Simulation summary

1. Pt$_{4}$Rh$_{4}$W(100) slab (I4/mmm, #139), 8.2 Å film: rMS-RPBEl work function 5.0 eV
2. AgCuRb$_{2}$S$_{4}$Zn$_{2}$ (C2/m, #12): r2SCAN meta-GGA energy of mixing from RbAgZnS2 and RbCuZnS2 in the Cmme structure -0.971 meV/atom
3. CdHg$_{4}$Se$_{4}$Te(100) slab (I-4m2, #119), 4.4 Å film: HSE06 hybrid DFT electron affinity 3.8 eV
4. AlCl₅Y₄ (P1̄), neutral Al interstitial, 30-site supercell: DFT-LDA density of states within about 0.4 eV of the Fermi level 0.448 states/eV per atom